Calculated properties

formula	symmetry	case	method	calculated band gap [eV]	observed
trigonal Mg3SSe2	P-3m1, trigonal	-	HSE06@PBE	2.8	-
A-La2O3	-	(0001) surface plane, 12.1 Å thick film	r2SCAN	4.5	bulk La2O3 (P-3m1): band gap 6.0 eV (indirect, approximate)
rhombohedral BiSbTe3	R3m, rhombohedral	two-dimensional (2D) nanosheet, thickness of 2 layers	HSE06@PBE	0.7	-
InGaSe2	Pm	sheet, 2 layers	HSE06@PBE	1.8	-